{"formula": "MoSnS4", "sg": "P-6m2", "case": "point defect Bi_Sn, site fraction 1/4", "xc": "PBE+D3(BJ)", "substitution energy [eV]": 1.4}
{"formula": "L12 YAl3", "sg": "Pm-3m", "case": "Zn substituting for Al, 1 in 24", "xc": "DFT-PBEsol", "substitution energy [eV]": 0.1}
{"formula": "Ga5AlN6", "sg": "P3m1", "case": "point defect Pb_Ga (site 5 of 5), site fraction 1/20", "xc": "DFT-PBE", "substitution energy [eV]": 4.5}
{"formula": "ordered Si0.5Sn0.5", "sg": "Imm2", "case": "point defect Mg_Si (site 2 of 3), site fraction 1/15", "xc": "PBE+D3(BJ)", "remark": "doubtful", "substitution energy [eV]": 0.6}
{"formula": "TiSnS2Se2", "sg": "P2/m", "case": "point defect Nb_Sn, site fraction 1/4", "xc": "PBE+D3(BJ)", "substitution energy [eV]": -1.9}
{"formula": "TaW3S4Se4", "sg": "P3m1", "case": "point defect In_W (site 3 of 3), site fraction 1/9", "xc": "SevenNet-0 (machine-learned potential)", "remark": "doubtful: it includes the strain energy of another functional's geometry", "substitution energy [eV]": 2.7}
{"formula": "aluminum antimonide (AlSb)", "sg": "P3m1", "case": "point defect Ge_Al, site fraction 1/18", "xc": "DFT (LDA)", "remark": "doubtful: it includes the strain energy of another functional's geometry", "substitution energy [eV]": 1.1}
{"formula": "SrCaOsH6", "sg": "F-43m", "case": "point defect Ru_Os, site fraction 1/4", "xc": "MACE-MPA-0 (machine-learned potential)", "substitution energy [eV]": -0.2}
{"formula": "antiperovskite Na3OCl", "case": "point defect Te_Cl, site fraction 1/8", "xc": "r2SCAN+D4", "substitution energy [eV]": 3.0}
{"formula": "Zn5S3Se2", "sg": "I-4m2", "case": "Ga substituting for Zn (next to 4 S), 1 in 25", "xc": "PBEsol+D3(BJ)", "remark": "doubtful: it includes the strain energy of another functional's geometry", "substitution energy [eV]": 1.4}
{"formula": "MoCoGe", "sg": "P31m", "case": "point defect Si_Ge (next to 3 Co and 6 Mo), site fraction 1/9", "xc": "MACE-MPA-0 (machine-learned potential)", "substitution energy [eV]": -0.9}
{"formula": "tsumoite (bismuth monotelluride)", "case": "point defect Sn_Bi (site 1 of 3), site fraction 1/18", "xc": "PBE+D3(BJ)", "substitution energy [eV]": 0.0}
{"formula": "ordered In0.5Ga0.5Te", "sg": "P-6m2", "case": "point defect Cl_Te (next to 3 Ga), site fraction 1/16", "xc": "r2SCAN+D4", "remark": "doubtful: it includes the strain energy of another functional's geometry", "substitution energy [eV]": 0.4}
{"formula": "Al2CTe", "sg": "R3m", "case": "point defect Ga_Al (4-fold site), site fraction 1/32", "xc": "PET-OMat-S (machine-learned potential)", "substitution energy [eV]": 0.5}
{"formula": "orthorhombic zinc silicon nitride", "case": "point defect B_Si, site fraction 1/8", "xc": "PET-OMat-S (machine-learned potential)", "substitution energy [eV]": 2.2}
{"formula": "rock-salt PbSe", "sg": "Fm-3m", "case": "Au substituting for Pb, 1 in 16", "xc": "PET-OMat-S (machine-learned potential)", "substitution energy [eV]": 2.0}
{"formula": "MoAl5", "sg": "P-1", "case": "point defect Zn_Al (next to 9 Al and 3 Mo), site fraction 1/30", "xc": "r2SCAN+D3(BJ)-ATM", "remark": "doubtful: it includes the strain energy of another functional's geometry", "substitution energy [eV]": 0.3}
{"formula": "Ti3TaSi8", "sg": "Cm", "case": "point defect Zr_Ti (site 1 of 2), site fraction 1/6", "xc": "DFT-PBEsol", "substitution energy [eV]": -0.1}
{"formula": "InVP2I2", "sg": "P-6m2", "case": "Te substituting for I, 1 in 8", "xc": "r2SCAN+rVV10", "remark": "doubtful: it includes the strain energy of another functional's geometry", "substitution energy [eV]": 0.9}
{"formula": "A15 Nb3Ir", "case": "point defect Au_Ir, site fraction 1/8", "xc": "PET-OMat-S (machine-learned potential)", "substitution energy [eV]": 1.4}
{"formula": "ZnNi2O4", "sg": "I4_1/a", "case": "point defect Li_Zn, site fraction 1/4", "xc": "DFT-PBEsol", "substitution energy [eV]": -0.9}
{"formula": "WMoS2Te2", "sg": "P3m1", "case": "Nb substituting for W, 1 in 4", "xc": "DFT-PBE", "remark": "doubtful: it includes the strain energy of another functional's geometry", "substitution energy [eV]": -1.2}
{"formula": "disilicon dinitride oxide (Si2N2O)", "sg": "Cmc2_1", "case": "point defect As_O, site fraction 1/6", "xc": "DFT-PBEsol", "substitution energy [eV]": 6.9}
{"formula": "Cu2GeSe3", "sg": "Cm", "case": "In substituting for Ge, 1 in 5", "xc": "DFT-PBEsol", "remark": "doubtful: it includes the strain energy of another functional's geometry", "substitution energy [eV]": -0.7}